DFT results

[GGA-PBE] PbO2, sheet: mean NN distance = 2.241 Å, z_max − z_min of the atomic positions = 2.128 Å, lattice parameter along the a axis = 3.416 Å, ⟨dNN⟩ (Pb site, 6-fold coordination) = 2.241 Å
[GGA-PBE] CoNiSi4 (No. 166), +3% biaxial strain in the (10-10) plane, other dimensions held: mean NN distance = 2.339 Å, shortest bond length from Co to its first coordination sphere = 2.318 Å, maximum distance from Co to its first-shell neighbors = 2.394 Å
[GGA-PBEsol] TaS2, nanosheet, +4% biaxial strain in its plane: mean NN distance = 2.496 Å, z_max − z_min of the atomic positions = 3.039 Å, shortest bond length from S to its first coordination sphere = 2.496 Å, maximum distance from S to its first-shell neighbors = 2.496 Å
[r²SCAN] Rb4ZnHgCl8 (No. 6), on the lattice of Cs4ZnHgCl8: mean NN distance = 2.675 Å, avg. 1NN shell distance (Rb site) = 3.644 Å